DFT results

Formula & Symmetry & Functional & Result \\
\hline
tetragonal TlBaNpS$_{4}$ & I4mm & r2SCAN+rVV10 & maximum spin moment within an atomic sphere 2.23 Bohr magnetons \\
orthorhombic LaYTi$_{2}$O$_{6}$ & Pmc2$_{1}$ & r2SCAN+U & maximum spin moment within an atomic sphere 0.66 Bohr magnetons; energy change from the most favourable altermagnetic order to the most favourable competing order -3.0 meV per magnetic atom \\
Na3AgF7 & Cm & DFT (r2SCAN) & maximum spin moment within an atomic sphere 0.40 Bohr magnetons \\
monoclinic Fe$_{3}$(HPO$_{4}$)$_{4}$·4H$_{2}$O & P2$_{1}$/c & r2SCAN+U & maximum spin moment within an atomic sphere 4.03 Bohr magnetons; energy change from the most favourable altermagnetic order to the most favourable competing order -2.0 meV per magnetic atom \\
tetragonal LaCoSb$_{2}$ & P4/nmm & DFT (r2SCAN) & maximum spin moment within an atomic sphere 1.46 Bohr magnetons \\
tetragonal FeCu$_{3}$Zn$_{4}$ & P4/mmm & DFT (r2SCAN) & maximum spin moment within an atomic sphere 2.82 Bohr magnetons \\
NaCuNiF6 & P-31c & r2SCAN+U & maximum spin moment within an atomic sphere 1.77 Bohr magnetons \\
Co6CuP4 & P-6m2 & DFT (r2SCAN) & maximum spin moment within an atomic sphere 0.57 Bohr magnetons \\
tetragonal VPd$_{9}$Au$_{2}$ & P4/mmm & DFT (r2SCAN) & maximum spin moment within an atomic sphere 1.41 Bohr magnetons \\
V2Rh3Zn & P4/mmm & DFT (r2SCAN) & maximum spin moment within an atomic sphere 0.96 Bohr magnetons \\
CrNb2O6 & C2/m & r2SCAN+U & maximum spin moment within an atomic sphere 3.09 Bohr magnetons \\
CaLaAgFeO6 & P1 & r2SCAN+U & maximum spin moment within an atomic sphere 3.30 Bohr magnetons \\